Relaxed structures from a DFT study of these cases:
- bis(ethylcyclopentadienyl)ruthenium adsorbed on a full inhibitor layer of phenol (bound by phenol → C6H5O* + ½ H2; 2.5 per nm²) on bare Ru(0001)
- the reaction Ru(EtCp)2 → C14H17Ru* + H* (by C-H scission; Ru(EtCp)2 = bis(ethylcyclopentadienyl)ruthenium) at a full inhibitor layer of phenol (bound by phenol → C6H5O* + ½ H2; 2.5 per nm²) on bare Ru(0001)
- bis(ethylcyclopentadienyl)ruthenium adsorbed on a full inhibitor layer of phenol (bound by phenol → C6H5O* + ½ H2; 2.5 per nm²), less one molecule per cell, on bare Ru(0001)
- the reaction Ru(EtCp)2 → C14H17Ru* + H* (by C-H scission; Ru(EtCp)2 = bis(ethylcyclopentadienyl)ruthenium) at a full inhibitor layer of phenol (bound by phenol → C6H5O* + ½ H2; 2.5 per nm²), less one molecule per cell, on bare Ru(0001)

They can include metastable forms and reference structures, such as a clean host or a free molecule. Learned potentials proposed many of the starting structures, and made any amorphous part.

A slab (C38H38O4Ru101), relaxed in r2SCAN+rVV10 with the first 50 atoms held:
181
Lattice="13.485 0 0 -6.7425 11.6784 0 0 0 27.5" pbc="T T F"
Ru 0 1.557 6
Ru 2.697 1.557 6
Ru 5.394 1.557 6
Ru 8.091 1.557 6
Ru 10.788 1.557 6
Ru -1.349 3.893 6
Ru 1.348 3.893 6
Ru 4.045 3.893 6
Ru 6.742 3.893 6
Ru 9.439 3.893 6
Ru -2.697 6.229 6
Ru 0 6.229 6
Ru 2.697 6.229 6
Ru 5.394 6.229 6
Ru 8.091 6.229 6
Ru -4.046 8.564 6
Ru -1.349 8.564 6
Ru 1.348 8.564 6
Ru 4.045 8.564 6
Ru 6.742 8.564 6
Ru -5.394 10.9 6
Ru -2.697 10.9 6
Ru 0 10.9 6
Ru 2.697 10.9 6
Ru 5.394 10.9 6
Ru 1.348 0.779 8.126
Ru 4.045 0.779 8.126
Ru 6.742 0.779 8.126
Ru 9.439 0.779 8.126
Ru 12.136 0.779 8.126
Ru 0 3.114 8.126
Ru 2.697 3.114 8.126
Ru 5.394 3.114 8.126
Ru 8.091 3.114 8.126
Ru 10.788 3.114 8.126
Ru -1.349 5.45 8.126
Ru 1.348 5.45 8.126
Ru 4.045 5.45 8.126
Ru 6.742 5.45 8.126
Ru 9.439 5.45 8.126
Ru -2.697 7.786 8.126
Ru 0 7.786 8.126
Ru 2.697 7.786 8.126
Ru 5.394 7.786 8.126
Ru 8.091 7.786 8.126
Ru -4.046 10.121 8.126
Ru -1.349 10.121 8.126
Ru 1.348 10.121 8.126
Ru 4.045 10.121 8.126
Ru 6.742 10.121 8.126
Ru 0.008 1.554 10.239
Ru 5.392 1.557 10.226
Ru 8.102 1.563 10.245
Ru -2.683 6.226 10.234
Ru 0.001 6.216 10.237
Ru 2.703 6.227 10.246
Ru -4.045 8.575 10.231
Ru 1.343 8.57 10.233
Ru 4.038 8.563 10.231
Ru 2.701 10.896 10.24
Ru 5.403 10.888 10.248
Ru 10.812 1.546 10.252
Ru 2.692 1.558 10.259
Ru -1.346 3.89 10.251
Ru 1.358 3.886 10.256
Ru 4.044 3.887 10.277
Ru 6.748 3.888 10.261
Ru 9.445 3.896 10.263
Ru 5.389 6.224 10.27
Ru 8.088 6.227 10.251
Ru -1.356 8.567 10.251
Ru 6.736 8.561 10.257
Ru -5.389 10.898 10.256
Ru -2.695 10.906 10.268
Ru -0.003 10.901 10.253
Ru -0.023 7.753 12.248
Ru 4.05 0.765 12.341
Ru 6.819 0.765 12.311
Ru 9.466 0.755 12.257
Ru 12.132 0.753 12.312
Ru 2.669 3.125 12.291
Ru 5.405 3.1 12.315
Ru 8.114 3.082 12.287
Ru 10.761 3.079 12.31
Ru 4.036 5.429 12.336
Ru 9.471 5.421 12.327
Ru -1.312 5.468 12.29
Ru 1.313 5.463 12.262
Ru 6.755 5.455 12.341
Ru -2.688 7.802 12.332
Ru 2.607 7.772 12.348
Ru 5.367 7.785 12.304
Ru 8.094 7.816 12.304
Ru -4.052 10.126 12.292
Ru -1.312 10.101 12.327
Ru 1.365 10.097 12.27
Ru 6.766 10.117 12.281
Ru 1.342 0.76 12.385
Ru 0.034 3.16 12.388
Ru 4.046 10.097 12.375
C 6.897 0.665 14.439
C 12.213 0.925 14.446
C 6.846 2.106 14.366
C 12.01 2.36 14.402
O 10.804 2.863 14.408
O 3.947 5.608 14.428
O 7.004 5.616 14.443
C -2.847 6.035 14.385
C 8.164 6.213 14.41
C 3.799 6.908 14.401
C 8.289 7.666 14.444
C 4.956 7.787 14.43
C -3.878 8.257 14.443
C 2.297 8.895 14.391
O -1.089 10.282 14.439
C -1.079 11.589 14.402
C 0.083 0.425 14.49
C 4.403 0.626 14.471
C 1.204 1.295 14.521
C 4.398 2.062 14.491
C 0.979 2.723 14.472
C 5.604 2.821 14.466
C -0.341 3.251 14.506
C 9.358 5.406 14.466
C -2.697 7.466 14.478
C 2.474 7.474 14.469
C 4.742 9.219 14.509
C 3.44 9.783 14.498
H 7.755 2.657 14.63
H -1.989 5.416 14.643
H -3.786 9.303 14.736
H 1.315 9.292 14.659
H 7.784 0.168 14.818
H 3.513 2.576 14.838
H 1.773 3.393 14.794
H 5.603 3.841 14.833
H 1.668 6.828 14.805
H 6.99 11.089 14.837
H 3.604 0.058 14.93
H 11.425 0.356 14.922
H -0.513 4.248 14.888
H 9.281 4.399 14.858
H 5.821 7.338 14.898
H -1.781 7.896 14.867
H 7.488 8.234 14.902
H 5.548 9.817 14.915
H 3.268 10.755 14.948
H 2.097 0.943 15.011
H 9.208 1.676 15.968
H 7.276 4.863 16.641
H 1.354 10.432 16.812
H 6.75 0.887 17.048
C 9.436 1.647 17.023
H 11.482 2.557 17.072
H 4.925 4.39 17.112
H 9.756 5.79 17.157
H 5.62 2.777 17.251
H -0.256 10.143 17.476
C 10.654 2.113 17.604
C 7.756 4.882 17.608
C 0.705 10.624 17.671
C 5.055 3.541 17.787
C 7.28 0.45 17.897
C 9.07 5.378 17.881
H 4.065 3.139 18.011
C 8.594 1.14 18.068
Ru 8.993 3.265 18.424
H 1.164 10.146 18.539
H 6.656 0.626 18.778
C 7.177 4.438 18.84
C 10.579 1.895 19.013
C 5.779 3.949 19.062
C 9.314 1.295 19.296
C 9.312 5.24 19.281
H 5.212 4.746 19.56
H 11.343 2.138 19.735
H 5.803 3.112 19.766
H 10.212 5.528 19.802
C 8.149 4.655 19.868
H 8.954 1.001 20.272
H 8.012 4.429 20.915

A slab (C38H38O4Ru101), relaxed in r2SCAN+rVV10 with the first 50 atoms held:
181
Lattice="13.485 0 0 -6.7425 11.6784 0 0 0 27.5" pbc="T T F"
Ru 0 1.557 6
Ru 2.697 1.557 6
Ru 5.394 1.557 6
Ru 8.091 1.557 6
Ru 10.788 1.557 6
Ru -1.349 3.893 6
Ru 1.348 3.893 6
Ru 4.045 3.893 6
Ru 6.742 3.893 6
Ru 9.439 3.893 6
Ru -2.697 6.229 6
Ru 0 6.229 6
Ru 2.697 6.229 6
Ru 5.394 6.229 6
Ru 8.091 6.229 6
Ru -4.046 8.564 6
Ru -1.349 8.564 6
Ru 1.348 8.564 6
Ru 4.045 8.564 6
Ru 6.742 8.564 6
Ru -5.394 10.9 6
Ru -2.697 10.9 6
Ru 0 10.9 6
Ru 2.697 10.9 6
Ru 5.394 10.9 6
Ru 1.348 0.779 8.126
Ru 4.045 0.779 8.126
Ru 6.742 0.779 8.126
Ru 9.439 0.779 8.126
Ru 12.136 0.779 8.126
Ru 0 3.114 8.126
Ru 2.697 3.114 8.126
Ru 5.394 3.114 8.126
Ru 8.091 3.114 8.126
Ru 10.788 3.114 8.126
Ru -1.349 5.45 8.126
Ru 1.348 5.45 8.126
Ru 4.045 5.45 8.126
Ru 6.742 5.45 8.126
Ru 9.439 5.45 8.126
Ru -2.697 7.786 8.126
Ru 0 7.786 8.126
Ru 2.697 7.786 8.126
Ru 5.394 7.786 8.126
Ru 8.091 7.786 8.126
Ru -4.046 10.121 8.126
Ru -1.349 10.121 8.126
Ru 1.348 10.121 8.126
Ru 4.045 10.121 8.126
Ru 6.742 10.121 8.126
Ru 0.009 1.554 10.239
Ru 5.392 1.556 10.227
Ru 8.101 1.563 10.246
Ru -2.684 6.226 10.236
Ru 0 6.216 10.237
Ru 2.703 6.227 10.245
Ru -4.045 8.575 10.231
Ru 1.343 8.57 10.233
Ru 4.038 8.563 10.23
Ru 2.7 10.896 10.24
Ru 5.404 10.889 10.246
Ru 10.812 1.547 10.251
Ru 2.692 1.558 10.259
Ru -1.346 3.89 10.251
Ru 1.358 3.885 10.257
Ru 4.044 3.887 10.276
Ru 6.747 3.888 10.261
Ru 9.444 3.896 10.266
Ru 5.389 6.224 10.27
Ru 8.089 6.226 10.251
Ru -1.356 8.568 10.251
Ru 6.737 8.561 10.257
Ru -5.389 10.899 10.255
Ru -2.695 10.906 10.268
Ru -0.003 10.902 10.253
Ru -0.023 7.753 12.249
Ru 4.05 0.765 12.34
Ru 6.82 0.766 12.317
Ru 9.466 0.755 12.258
Ru 12.132 0.754 12.31
Ru 2.668 3.125 12.29
Ru 5.405 3.099 12.315
Ru 8.112 3.082 12.288
Ru 10.761 3.078 12.312
Ru 4.036 5.43 12.335
Ru 9.472 5.421 12.333
Ru -1.312 5.468 12.289
Ru 1.314 5.463 12.262
Ru 6.754 5.455 12.337
Ru -2.688 7.802 12.332
Ru 2.607 7.772 12.347
Ru 5.367 7.785 12.304
Ru 8.094 7.815 12.302
Ru -4.052 10.126 12.292
Ru -1.312 10.1 12.327
Ru 1.366 10.097 12.27
Ru 6.766 10.118 12.279
Ru 1.341 0.758 12.392
Ru 0.034 3.159 12.389
Ru 4.047 10.098 12.37
C 6.89 0.651 14.45
C 12.226 0.923 14.444
C 6.851 2.09 14.381
C 12.011 2.356 14.403
O 10.801 2.85 14.409
O 3.942 5.608 14.427
O 7.003 5.621 14.433
C -2.849 6.041 14.395
C 8.164 6.217 14.409
C 3.799 6.909 14.4
C 8.286 7.671 14.442
C 4.958 7.785 14.43
C -3.881 8.262 14.442
C 2.304 8.902 14.382
O -1.102 10.274 14.443
C -1.089 11.581 14.405
C 0.102 0.433 14.491
C 4.397 0.624 14.468
C 1.214 1.313 14.526
C 4.4 2.06 14.481
C 0.978 2.74 14.477
C 5.611 2.813 14.465
C -0.347 3.255 14.507
C 9.357 5.411 14.478
C -2.7 7.472 14.48
C 2.475 7.479 14.467
C 4.75 9.218 14.503
C 3.449 9.786 14.489
H 7.766 2.626 14.652
H -1.989 5.425 14.652
H -3.789 9.31 14.732
H 1.324 9.302 14.653
H 7.775 0.142 14.819
H 3.516 2.582 14.821
H 1.767 3.415 14.801
H 5.606 3.833 14.832
H 1.667 6.838 14.808
H 7.015 11.1 14.844
H 3.593 0.061 14.927
H 11.447 0.346 14.925
H -0.527 4.252 14.886
H 9.282 4.402 14.865
H 5.821 7.334 14.9
H -1.785 7.905 14.868
H 7.484 8.238 14.896
H 5.558 9.815 14.906
H 3.281 10.758 14.94
H 2.109 0.971 15.018
H 9.306 1.36 15.958
H 7.189 4.388 16.291
H 4.305 4.277 16.902
H 2.091 9.916 16.949
C 9.529 1.409 17.014
H 11.305 2.772 17.04
H 7.069 0.072 17.073
H 5.607 2.138 17.103
C 7.377 4.334 17.352
H 3.294 2.969 17.536
C 10.598 2.166 17.585
H 9.115 5.719 17.612
H 0.563 9.349 17.635
C 4.161 3.601 17.749
C 1.408 10.023 17.794
C 0.937 11.472 17.937
C 5.409 2.748 17.99
C 8.819 0.75 18.072
C 8.388 5.054 18.054
C 6.613 3.579 18.298
Ru 8.693 2.909 18.359
H 3.927 4.209 18.625
H 1.943 9.698 18.688
H 5.234 2.051 18.814
H 0.288 11.563 18.813
C 10.563 1.975 18.998
C 9.472 1.105 19.297
C 8.259 4.752 19.443
C 7.163 3.848 19.592
H 11.246 2.405 19.714
H 8.868 5.149 20.24
H 9.186 0.759 20.278
H 6.799 3.44 20.523

A slab (C38H38O4Ru101), relaxed in r2SCAN+rVV10 with the first 50 atoms held:
181
Lattice="13.485 0 0 -6.7425 11.6784 0 0 0 27.5" pbc="T T F"
Ru 0 1.557 6
Ru 2.697 1.557 6
Ru 5.394 1.557 6
Ru 8.091 1.557 6
Ru 10.788 1.557 6
Ru -1.349 3.893 6
Ru 1.348 3.893 6
Ru 4.045 3.893 6
Ru 6.742 3.893 6
Ru 9.439 3.893 6
Ru -2.697 6.229 6
Ru 0 6.229 6
Ru 2.697 6.229 6
Ru 5.394 6.229 6
Ru 8.091 6.229 6
Ru -4.046 8.564 6
Ru -1.349 8.564 6
Ru 1.348 8.564 6
Ru 4.045 8.564 6
Ru 6.742 8.564 6
Ru -5.394 10.9 6
Ru -2.697 10.9 6
Ru 0 10.9 6
Ru 2.697 10.9 6
Ru 5.394 10.9 6
Ru 1.348 0.779 8.126
Ru 4.045 0.779 8.126
Ru 6.742 0.779 8.126
Ru 9.439 0.779 8.126
Ru 12.136 0.779 8.126
Ru 0 3.114 8.126
Ru 2.697 3.114 8.126
Ru 5.394 3.114 8.126
Ru 8.091 3.114 8.126
Ru 10.788 3.114 8.126
Ru -1.349 5.45 8.126
Ru 1.348 5.45 8.126
Ru 4.045 5.45 8.126
Ru 6.742 5.45 8.126
Ru 9.439 5.45 8.126
Ru -2.697 7.786 8.126
Ru 0 7.786 8.126
Ru 2.697 7.786 8.126
Ru 5.394 7.786 8.126
Ru 8.091 7.786 8.126
Ru -4.046 10.121 8.126
Ru -1.349 10.121 8.126
Ru 1.348 10.121 8.126
Ru 4.045 10.121 8.126
Ru 6.742 10.121 8.126
Ru 0.012 1.554 10.23
Ru 5.39 1.559 10.25
Ru 8.088 1.569 10.245
Ru 1.365 3.886 10.237
Ru -2.685 6.221 10.231
Ru 0.002 6.225 10.245
Ru 2.704 6.23 10.249
Ru -4.048 8.57 10.221
Ru -1.362 8.569 10.242
Ru 1.34 8.579 10.233
Ru 4.043 8.566 10.229
Ru -2.703 10.893 10.238
Ru 5.403 10.893 10.246
Ru 10.804 1.547 10.251
Ru 2.7 1.557 10.251
Ru -1.34 3.888 10.254
Ru 4.048 3.895 10.264
Ru 6.744 3.89 10.254
Ru 9.437 3.884 10.272
Ru 5.392 6.224 10.276
Ru 8.09 6.216 10.252
Ru 6.74 8.559 10.253
Ru -5.388 10.891 10.256
Ru -0.009 10.902 10.256
Ru 2.703 10.887 10.256
Ru 4.061 0.772 12.273
Ru 6.725 0.772 12.299
Ru 9.417 0.774 12.289
Ru 12.168 0.765 12.299
Ru 2.731 3.088 12.307
Ru 5.323 3.065 12.307
Ru 10.821 3.082 12.327
Ru 0.051 3.161 12.338
Ru 4.028 5.435 12.337
Ru 9.477 5.405 12.347
Ru -1.317 5.459 12.284
Ru 1.32 5.469 12.258
Ru -2.692 7.793 12.325
Ru -0.031 7.761 12.255
Ru 2.617 7.793 12.338
Ru 5.381 7.787 12.305
Ru 8.105 7.801 12.293
Ru -4.019 10.126 12.284
Ru -1.327 10.112 12.332
Ru 1.344 10.118 12.274
Ru 6.777 10.116 12.277
Ru 1.369 0.743 12.377
Ru 8.134 2.988 12.395
Ru 6.751 5.463 12.383
Ru 4.057 10.113 12.36
H 6.733 3.708 13.244
H 9.378 1.07 14.173
C 8.48 1.791 14.191
H 6.464 0.775 14.271
O -0.698 9.779 14.284
C 12.502 0.963 14.419
C -1.161 2.408 14.395
C 1.313 2.726 14.409
O 11.125 2.936 14.419
O 3.919 5.646 14.418
C -2.863 5.908 14.384
C 8.17 6.248 14.433
C 3.825 6.948 14.399
C -2.641 7.331 14.448
C 8.367 7.687 14.435
C 5.015 7.781 14.441
C -3.767 8.196 14.437
C 2.429 9.003 14.399
C 0.378 0.443 14.491
C 1.506 1.301 14.51
C -0.009 3.276 14.477
C 9.311 5.368 14.488
O 6.982 5.729 14.478
C 2.526 7.576 14.47
C 4.876 9.213 14.505
C 3.604 9.837 14.498
H -2.042 5.239 14.639
H 1.464 9.448 14.647
H 2.147 3.375 14.694
H 1.69 6.976 14.819
H -1.695 7.689 14.828
H -3.619 9.223 14.762
H -2.597 11.538 14.775
H 11.725 0.406 14.926
H 2.45 0.947 14.899
C 7.353 1.063 14.927
H 8.931 2.53 14.86
H -0.156 4.282 14.852
H 9.143 4.373 14.871
H 5.876 7.29 14.869
H 7.599 8.296 14.898
H 5.726 9.786 14.86
H 3.478 10.825 14.921
H -6.218 11.114 14.869
H 7.7 0.093 15.298
H 6.53 3.939 15.331
C -1.264 10.016 15.461
C -2.302 10.946 15.641
C 6.741 1.817 16.06
C 6.366 3.199 16.097
H 10.446 0.937 16.456
H 10.374 3.572 16.506
H -0.02 8.577 16.465
C -0.835 9.284 16.585
C -2.939 11.076 16.866
H 3.002 0.12 16.979
C 6.34 1.231 17.305
C 5.74 3.456 17.351
C 10.46 0.852 17.547
C 9.892 3.381 17.454
H 3.537 10.37 17.53
H 6.457 0.193 17.575
Ru 7.796 2.783 17.716
H 5.351 4.411 17.67
H 1.993 11.227 17.676
H 11.52 0.826 17.835
C -1.479 9.421 17.806
C -2.547 10.303 17.954
C 3.042 11.235 17.978
C 9.837 2.099 18.09
C 5.721 2.241 18.098
H 9.122 5.387 18.082
C 9.241 4.334 18.29
H -1.15 8.824 18.649
H -3.051 10.401 18.907
H 5.313 2.105 19.089
H 3.078 11.108 19.062
C 9.152 2.273 19.335
C 8.782 3.649 19.455
H 8.945 1.501 20.06
H 8.25 4.091 20.283

A slab (C38H38O4Ru101), relaxed in r2SCAN+rVV10 with the first 50 atoms held:
181
Lattice="13.485 0 0 -6.7425 11.6784 0 0 0 27.5" pbc="T T F"
Ru 0 1.557 6
Ru 2.697 1.557 6
Ru 5.394 1.557 6
Ru 8.091 1.557 6
Ru 10.788 1.557 6
Ru -1.349 3.893 6
Ru 1.348 3.893 6
Ru 4.045 3.893 6
Ru 6.742 3.893 6
Ru 9.439 3.893 6
Ru -2.697 6.229 6
Ru 0 6.229 6
Ru 2.697 6.229 6
Ru 5.394 6.229 6
Ru 8.091 6.229 6
Ru -4.046 8.564 6
Ru -1.349 8.564 6
Ru 1.348 8.564 6
Ru 4.045 8.564 6
Ru 6.742 8.564 6
Ru -5.394 10.9 6
Ru -2.697 10.9 6
Ru 0 10.9 6
Ru 2.697 10.9 6
Ru 5.394 10.9 6
Ru 1.348 0.779 8.126
Ru 4.045 0.779 8.126
Ru 6.742 0.779 8.126
Ru 9.439 0.779 8.126
Ru 12.136 0.779 8.126
Ru 0 3.114 8.126
Ru 2.697 3.114 8.126
Ru 5.394 3.114 8.126
Ru 8.091 3.114 8.126
Ru 10.788 3.114 8.126
Ru -1.349 5.45 8.126
Ru 1.348 5.45 8.126
Ru 4.045 5.45 8.126
Ru 6.742 5.45 8.126
Ru 9.439 5.45 8.126
Ru -2.697 7.786 8.126
Ru 0 7.786 8.126
Ru 2.697 7.786 8.126
Ru 5.394 7.786 8.126
Ru 8.091 7.786 8.126
Ru -4.046 10.121 8.126
Ru -1.349 10.121 8.126
Ru 1.348 10.121 8.126
Ru 4.045 10.121 8.126
Ru 6.742 10.121 8.126
Ru 8.099 1.55 10.244
Ru 10.804 1.544 10.233
Ru 2.694 1.562 10.246
Ru 5.392 1.558 10.225
Ru 9.452 3.897 10.247
Ru -2.68 6.226 10.229
Ru -4.042 8.57 10.227
Ru 1.34 8.567 10.247
Ru 4.044 8.566 10.225
Ru 6.741 8.561 10.247
Ru -5.393 10.898 10.248
Ru 0.006 1.55 10.253
Ru -1.348 3.888 10.253
Ru 1.349 3.887 10.264
Ru 4.041 3.891 10.262
Ru 6.744 3.894 10.264
Ru 0.005 6.221 10.255
Ru 2.705 6.223 10.252
Ru 5.394 6.225 10.277
Ru 8.088 6.225 10.251
Ru -1.354 8.562 10.261
Ru -2.689 10.9 10.26
Ru -0.005 10.903 10.266
Ru 2.694 10.898 10.266
Ru 5.398 10.889 10.267
Ru 1.339 0.751 12.281
Ru 4.007 0.772 12.328
Ru 6.781 0.772 12.316
Ru 9.485 0.81 12.295
Ru 12.188 0.76 12.33
Ru 10.777 3.043 12.291
Ru 0.035 3.122 12.289
Ru 2.639 3.099 12.304
Ru 5.395 3.108 12.316
Ru 8.102 3.104 12.252
Ru -1.299 5.403 12.315
Ru 1.315 5.426 12.286
Ru 4.027 5.428 12.339
Ru 9.486 5.405 12.331
Ru -2.678 7.785 12.335
Ru -0.01 7.767 12.271
Ru 2.631 7.771 12.324
Ru 5.395 7.789 12.32
Ru 8.112 7.804 12.311
Ru -4.089 10.136 12.282
Ru -1.331 10.101 12.338
Ru 1.341 10.1 12.297
Ru 4.041 10.117 12.333
Ru 6.786 10.137 12.29
Ru 6.764 5.447 12.352
H -0.916 1.71 14.114
O 9.925 2.135 14.09
C -2.759 5.92 14.344
C 4.156 2.113 14.414
C 6.608 2.139 14.429
O 3.932 5.632 14.429
C 8.25 6.099 14.417
C 3.878 6.938 14.398
C 8.371 7.558 14.439
C 2.591 9.06 14.378
C -1.332 11.63 14.418
C 4.152 0.676 14.468
C 6.655 0.703 14.459
C 5.377 2.864 14.469
C 9.444 5.293 14.467
O 7.085 5.51 14.454
C -2.616 7.356 14.464
C 2.608 7.625 14.451
C 5.107 7.706 14.451
C -3.794 8.147 14.457
C 5.049 9.137 14.477
C 3.805 9.833 14.476
O -1.321 10.325 14.451
H -1.886 5.299 14.583
H 1.652 9.556 14.649
H 3.232 2.632 14.679
H 7.515 2.683 14.69
H 5.368 3.885 14.833
H 9.361 4.268 14.811
H -3.698 9.185 14.768
H 5.934 9.692 14.785
H 3.291 0.151 14.867
H 7.528 0.2 14.863
C 11.981 1.233 14.934
H 1.761 7.088 14.856
H 5.944 7.158 14.857
H -1.704 7.784 14.863
H 7.582 8.117 14.926
H 3.754 10.822 14.908
C 10.622 1.549 15.079
H 2.014 4.721 15.331
H -0.091 6.392 15.384
H 0.233 0.328 15.788
C 12.667 0.557 15.938
C 1.215 4.709 16.063
C 0.109 5.611 16.104
C 9.977 1.204 16.274
H 8.93 1.458 16.399
H 1.891 1.93 16.635
H -0.126 8.728 16.616
H 3.797 3.686 16.776
H 1.026 10.018 16.973
C 12.016 0.195 17.11
H 2.72 8.297 17.074
C 1.101 3.811 17.171
C -0.7 5.279 17.235
C 10.674 0.536 17.273
C 0.122 9.518 17.33
H -0.687 10.25 17.312
C 2.008 2.654 17.453
H -1.616 5.769 17.529
H 4.118 2.142 17.576
C 3.482 3.031 17.589
C -0.083 4.17 17.89
Ru 1.284 5.877 17.907
C 2.494 7.702 17.947
H 5.803 11.345 17.893
H 4.183 6.235 17.98
H 10.159 0.271 18.19
H 1.667 2.145 18.358
C 3.276 6.609 18.429
H 3.65 3.569 18.522
C 0.322 8.947 18.728
H -0.45 3.67 18.775
C 1.364 7.874 18.81
H -0.623 8.546 19.106
H 0.602 9.759 19.411
C 2.64 6.101 19.602
C 1.463 6.876 19.833
H 2.989 5.282 20.212
H 0.765 6.744 20.646

A slab (C32H33O3Ru101), relaxed in r2SCAN+rVV10 with the first 50 atoms held:
169
Lattice="13.485 0 0 -6.7425 11.6784 0 0 0 27.5" pbc="T T F"
Ru 0 1.557 6
Ru 2.697 1.557 6
Ru 5.394 1.557 6
Ru 8.091 1.557 6
Ru 10.788 1.557 6
Ru -1.349 3.893 6
Ru 1.348 3.893 6
Ru 4.045 3.893 6
Ru 6.742 3.893 6
Ru 9.439 3.893 6
Ru -2.697 6.229 6
Ru 0 6.229 6
Ru 2.697 6.229 6
Ru 5.394 6.229 6
Ru 8.091 6.229 6
Ru -4.046 8.564 6
Ru -1.349 8.564 6
Ru 1.348 8.564 6
Ru 4.045 8.564 6
Ru 6.742 8.564 6
Ru -5.394 10.9 6
Ru -2.697 10.9 6
Ru 0 10.9 6
Ru 2.697 10.9 6
Ru 5.394 10.9 6
Ru 1.348 0.779 8.126
Ru 4.045 0.779 8.126
Ru 6.742 0.779 8.126
Ru 9.439 0.779 8.126
Ru 12.136 0.779 8.126
Ru 0 3.114 8.126
Ru 2.697 3.114 8.126
Ru 5.394 3.114 8.126
Ru 8.091 3.114 8.126
Ru 10.788 3.114 8.126
Ru -1.349 5.45 8.126
Ru 1.348 5.45 8.126
Ru 4.045 5.45 8.126
Ru 6.742 5.45 8.126
Ru 9.439 5.45 8.126
Ru -2.697 7.786 8.126
Ru 0 7.786 8.126
Ru 2.697 7.786 8.126
Ru 5.394 7.786 8.126
Ru 8.091 7.786 8.126
Ru -4.046 10.121 8.126
Ru -1.349 10.121 8.126
Ru 1.348 10.121 8.126
Ru 4.045 10.121 8.126
Ru 6.742 10.121 8.126
Ru 5.4 1.555 10.229
Ru -1.359 3.892 10.226
Ru -2.687 6.229 10.222
Ru 0.005 6.225 10.238
Ru 2.706 6.223 10.243
Ru -4.047 8.574 10.226
Ru 1.345 8.566 10.236
Ru 4.043 8.568 10.239
Ru -5.402 10.911 10.247
Ru 2.708 10.898 10.243
Ru 10.811 1.549 10.254
Ru 0 1.556 10.263
Ru 2.69 1.554 10.262
Ru 8.104 1.557 10.253
Ru 1.35 3.889 10.252
Ru 4.048 3.884 10.266
Ru 6.748 3.889 10.253
Ru 9.442 3.891 10.258
Ru 5.394 6.226 10.272
Ru 8.088 6.225 10.251
Ru -1.357 8.565 10.253
Ru 6.735 8.566 10.254
Ru -2.689 10.905 10.261
Ru -0.001 10.902 10.258
Ru 5.397 10.908 10.264
Ru 1.359 0.785 12.336
Ru 4.035 0.765 12.326
Ru 6.827 0.762 12.337
Ru 9.494 0.783 12.277
Ru 2.633 3.098 12.304
Ru 5.415 3.094 12.313
Ru 8.144 3.071 12.289
Ru 10.785 3.077 12.285
Ru -0.002 3.164 12.301
Ru -1.308 5.428 12.288
Ru 1.311 5.437 12.261
Ru 4.046 5.409 12.319
Ru 6.769 5.441 12.343
Ru 9.485 5.407 12.326
Ru -2.686 7.794 12.324
Ru -0.018 7.764 12.252
Ru 5.381 7.781 12.319
Ru 8.097 7.819 12.309
Ru -1.331 10.095 12.328
Ru 1.354 10.089 12.271
Ru 6.774 10.127 12.283
Ru -4.094 10.157 12.278
Ru 2.608 7.767 12.362
Ru 4.026 10.09 12.375
Ru 12.18 0.845 12.495
H 5.203 11.489 13.924
C -2.797 6.049 14.341
C 6.838 1.991 14.407
C 4.397 2.11 14.43
O 4.005 5.507 14.405
C 8.207 6.176 14.416
C 3.846 6.804 14.394
C 8.305 7.634 14.448
C 5.008 7.66 14.446
C 2.368 8.793 14.417
O -1.301 10.258 14.45
C -1.246 11.562 14.418
C 6.779 0.558 14.469
C 4.284 0.678 14.46
C 5.645 2.792 14.46
C 9.419 5.394 14.458
O 7.063 5.557 14.457
C 2.522 7.373 14.477
C -2.678 7.482 14.467
C -3.873 8.246 14.454
C 4.822 9.076 14.519
C 3.526 9.66 14.494
H -1.913 5.45 14.566
Ru 0.315 2.148 14.652
H 7.781 2.474 14.674
H 3.52 2.677 14.685
H 1.399 9.209 14.7
H -3.795 9.293 14.745
C 12.426 0.492 14.779
H 9.634 0.79 14.822
H 5.697 3.808 14.835
H 2.519 4.274 14.845
H 9.34 4.381 14.837
H 0.025 5.15 14.812
H 1.716 6.734 14.818
H -1.766 7.927 14.849
H -5.808 11.093 14.763
H 3.394 0.223 14.883
H 5.877 7.183 14.874
H 7.498 8.19 14.909
H 5.643 9.668 14.902
H 0.873 11.662 14.852
H 3.391 10.617 14.971
C 1.693 3.793 15.35
C 0.36 4.286 15.369
C -6.6 11.546 15.35
H 10.213 2.249 15.513
C 10.115 1.182 15.744
C 11.466 0.576 15.871
H 11.023 4.018 16.025
C 1.738 2.668 16.227
C -0.407 3.546 16.326
H 2.602 2.068 16.467
C 6.602 11.235 16.693
H 8.242 1.445 16.812
C 0.455 2.552 16.84
C -1.758 3.892 16.847
C 9.215 0.974 16.953
C 5.293 11.659 16.994
H -1.371 6.022 17.067
H 2.31 11.589 17.145
H 7.276 10.731 17.374
H 11.358 3.065 17.457
H 0.165 1.797 17.552
C -1.722 5.182 17.672
H 9.666 1.403 17.851
H -2.718 5.429 18.042
H 4.821 11.577 17.965
H -1.05 5.082 18.526
